Computed values

Calculations on a neutral Sb atom on Ge's site in clean Ge(001)-2×1, strained by −3.0% in its plane (1.20 nm² cell) with r2SCAN+rVV10 (remark: the reference has a trapped carrier, so it depends on that one's depth) yield an average Sb–host bond length for Sb in the second atomic layer of 2.65 angstrom, an average length of the Sb–host bonds in the third atomic layer, in the trough between dimer rows of 2.62 angstrom, a mean bond length of Sb to its host neighbors in the third layer below a dimer row of 2.75 angstrom, an average Sb–host bond length, fourth atomic layer, between dimer rows of 2.62 angstrom, a mean antimony–host bond length in the fourth atomic layer under a dimer row of 2.59 angstrom and a mean Sb-host bond distance (Sb in the 6th atomic layer) of 2.60 angstrom.